Computed values

- Sc2ZrO (space group Cmmm): PBEsol bulk modulus 103 GPa
- GaPd2La (space group R-3m): optB88-vdW lowest optical phonon at the zone centre (negative if imaginary) 94.97 cm⁻¹
- MoZrN (space group P4/nmm), P = 16 GPa: r2SCAN (remark: without LO-TO splitting) highest zone-center phonon frequency 605 cm-1
- Pt4Si3Ge (space group Pm): r2SCAN+SOC density of states within about 0.2 eV of the Fermi level 0.229 states/eV per atom